First-principles data

Ta3N5 glass, one H2O molecule / rev-vdW-DF2 on r²SCAN+rVV10 geometries (remark: not checked against measurements; a learned potential made the glass; for the intact gas, which may also react with the glass) / solution energy at the lowest site (from the free gas, negative if bound, median over 5 cells): -0.52 eV
SiO2 glass, one CO2 molecule / PBE0-D3(BJ) on r²SCAN+rVV10 geometries (remark: not checked against measurements; a learned potential made the glass) / solution energy at the lowest site (from the free gas, negative if bound, median over 5 cells): -0.42 eV
amorphous Si42C10O64 cell representing H-free SiOC with 9 at.% C, one CO molecule / r²SCAN on r²SCAN+rVV10 geometries (remark: not checked against measurements; the glass is a bond-switching model; for the intact gas, which may also react with the glass) / solution energy at the lowest site (from the free gas, negative if bound, median over 5 cells): -0.12 eV
hydrogenated amorphous SiC with 42 atomic percent hydrogen (simulated as Si40C44H60), one Ne atom / r²SCAN+rVV10 (remark: not checked against measurements; the glass is a bond-switching model) / solution energy at the lowest site (from the free gas, negative if bound, median over 5 cells): -0.13 eV / solution energy at the lowest site with zero-point energy (from the free gas, negative if bound, median over 5 cells): -0.12 eV
amorphous SiO2 with one OH group to six Si (modelled as Si36O75H6), one HCl molecule / r²SCAN+rVV10 (remark: not checked against measurements; the glass is a bond-switching model) / solution energy at the lowest site (from the free gas, negative if bound, median over 5 cells): -0.47 eV / solution energy at the lowest site with zero-point energy (from the free gas, negative if bound, median over 5 cells): -0.42 eV
amorphous GeS2, one He atom / r²SCAN+rVV10 (remark: not checked against measurements; a learned potential made the glass) / solution energy at the lowest site (from the free gas, negative if bound, median over 5 cells): -0.02 eV / solution energy at the lowest site with zero-point energy (from the free gas, negative if bound, median over 5 cells): -0.01 eV
amorphous Si4O5N2, one Ar atom / r²SCAN+rVV10 (remark: not checked against measurements; a learned potential made the glass) / solution energy at the lowest site (from the free gas, negative if bound, median over 5 cells): -0.10 eV / solution energy at the lowest site with zero-point energy (from the free gas, negative if bound, median over 5 cells): -0.08 eV
amorphous SiBCN containing 8 atomic percent hydrogen (modeled as Si28B24N54C8H10), one N2 molecule / PBE0-D3(BJ) on r²SCAN+rVV10 geometries (remark: not checked against measurements; the glass is a bond-switching model; for the intact gas, which may also react with the glass; in some cells counted from a lower form of the glass) / solution energy at the lowest site (from the free gas, negative if bound, median over 5 cells): -0.33 eV
hydrogenated amorphous silicon carbonitride (a-SiCN:H, 39 at.% H, Si36N22C28H54 cell), one N2 molecule / PBE0-D3(BJ) on r²SCAN+rVV10 geometries (remark: not checked against measurements; the glass is a bond-switching model) / solution energy at the lowest site (from the free gas, negative if bound, median over 5 cells): -0.26 eV
organosilicate glass (SiCOH) with one methyl group to three Si (modelled as Si30C10O55H30), one Xe atom / rev-vdW-DF2 on r²SCAN+rVV10 geometries (remark: not checked against measurements; the glass is a bond-switching model) / solution energy at the lowest site (from the free gas, negative if bound, median over 5 cells): -0.24 eV
borophosphosilicate glass with three B and two P to 14 Si (modelled as Si28B6P4O75), one NH3 molecule / r²SCAN+rVV10 (remark: not checked against measurements; the glass is a bond-switching model; in some cells a structure isn't fully relaxed) / solution energy at the lowest site (from the free gas, negative if bound, median over 5 cells): -0.99 eV / solution energy at the lowest site with zero-point energy (from the free gas, negative if bound, median over 5 cells): -0.81 eV
amorphous Ga2O3, one He atom / rev-vdW-DF2 on r²SCAN+rVV10 geometries (remark: not checked against measurements; a learned potential made the glass) / solution energy at the lowest site (from the free gas, negative if bound, median over 5 cells): 0.16 eV